compound, symmetry, system, functional, remark, result
gadolinium europium oxide (Gd2EuO3), Imm2, -, HSE03, -, highest spin magnetic moment among all atomic sites 6.816 Bohr magnetons
intermetallic Ag2CuIn3Sn2, Pm, -, LAK, doubtful: it includes the strain energy of another functional's geometry, enthalpy of formation 0.18 eV/atom
tantalum vanadium carbide (Ta4VC5), C2/m, pressurized to 9 GPa, DFT-PBE, -, density of states within about 0.2 eV of the Fermi energy 0.359 states/eV per atom
gallium aluminum arsenide (GaAl4As5), Imm2, -, DFT-PBEsol, doubtful, electron effective mass 0.32 m_e
NaSH (sodium hydrosulfide), R3m, -, TPSS, doubtful: it includes the strain energy of another functional's geometry, ΔE relative to Pbcm -7.39 meV atom⁻¹
tin silicide (SnSi5), P3m1, (0001) plane strained biaxially by -0.5%, DFT-PBE, -, relative change in the (0001) interplanar spacing 0.206 %
ReAsF, P-6m2, -, PBE+D3(BJ), -, density of states within about 0.2 eV of the Fermi energy 0.705 states/eV per atom
Si5GeN8, Cc, (001) plane strained biaxially by +1%, DFT (r2SCAN), -, distance from nitrogen to the furthest atom in its first coordination sphere 1.851 Å; relative change in the (001) interplanar spacing -0.535 %